DFT results

DFT-PBE predicts that Ba₂PbPtO₆ in #225 has a maximum atomic magnetic moment μ_max of 0.21 μ_B, a saturation magnetization of 0.05 T, an unsigned degree of spin polarisation at E_F of 36 % and an energy by which FM order is favored over the best competing order of 3 meV per magnetic atom. r2SCAN+U gives NaOsMoO₆ in #143 a maximum atomic magnetic moment μ_max of 1.22 μ_B, a saturation magnetization of 0.00 T and an energy by which FM order is favored over the best competing order of -19 meV per magnetic atom.